CsNaLiSb (space group P21/m) by GGA-PBEsol → energy of formation -0.45 eV/atom